We ran r²SCAN+D3(BJ) on CaGeO₃ perovskite in Pnma, No. 62 (under biaxial strain of -1.5% in the (100) plane) and found that its lowest optical phonon at the zone centre (negative if imaginary) is 155.3 cm⁻¹, its mean electronic relative permittivity is 3.995 and its long-wavelength refractive index (mean over directions) is 1.999. When tetragonal Ta₄NiCo in I422, No. 97 is calculated with HSE06, the lowest optical phonon at the zone centre (negative if imaginary) is -36.48 cm⁻¹. When rhombohedral RbAg₂YCl₆ in R3̄, No. 148 is calculated with SevenNet-l3i5 (machine-learned potential), the lowest optical phonon at the zone centre (negative if imaginary) is 27.61 cm⁻¹. We ran PET-MAD-S 1.6+D3(BJ) (machine-learned potential) on CuAu-type CuInS₂ (under biaxial strain of -0.5% in the (001) plane) and found that its lowest optical phonon at the zone centre (negative if imaginary) is 60.83 cm⁻¹. When trigonal MgCd₃Hg₂Te₆ in P3m1, No. 156 (uniaxially strained by +3.6% along [11̄00], zero transverse strain) is calculated with MACE-MPA-0 (machine-learned potential), the lowest optical phonon at the zone centre (negative if imaginary) is 17.41 cm⁻¹. We ran HSE06 on rhombohedral LaNi₂In in R3̄m, No. 166 and found that its lowest optical phonon at the zone centre (negative if imaginary) is 91.17 cm⁻¹. We ran PET-OMat-S (machine-learned potential) on Ag9Pt in P4/mmm and found that its lowest optical phonon at the zone centre (negative if imaginary) is 27.99 cm⁻¹. We ran r2SCAN on monoclinic Ca₄Cu₂SbAsBi₂ in Cm, No. 8 and found that its lowest optical phonon at the zone centre (negative if imaginary) is 44.11 cm⁻¹. When orthorhombic Sc₂SiAl in Pmma, No. 51 is calculated with PBEsol, the lowest optical phonon at the zone centre (negative if imaginary) is 115.5 cm⁻¹. When tetragonal BaMn₂SbAs in I4mm, No. 107 is calculated with PET-OMat-S (machine-learned potential) (remark: not the ground state), the lowest optical phonon at the zone centre (negative if imaginary) is 87.10 cm⁻¹. We ran PET-OMAD-S (machine-learned potential) on tetragonal Ag₂HgGeS₄ in I4̄2m, No. 121 (-3% biaxial strain parallel to (001), zero out-of-plane strain) and found that its lowest optical phonon at the zone centre (negative if imaginary) is 17.07 cm⁻¹. We ran PBEsol on LaZnPb in P63mc and found that its lowest optical phonon at the zone centre (negative if imaginary) is -48.70 cm⁻¹.